First-principles data

[HSE12] Hg2As3Br (#15), Zn_Hg center, 1 in 12: calculated largest spacing between adjacent energy levels near the Fermi level = 1.666 eV, calculated E_LUMO − E_HOMO = 1.666 eV
[PBEsol] zircon (ZrSiO4), Au_Zr center, 1 in 6 (remark: doubtful): net spin magnetization integrated over the cell = 0.111 μB, maximum atom-resolved spin moment = 0.045 μB
[WC] Ru3NiAl6 (#38): density of states within about 0.4 eV of the Fermi energy = 0.339 states/eV per atom
[HSE06] Sc2Ni2Si (Immm), (100) surface, 7.8 Å film: electron work function = 3.87 eV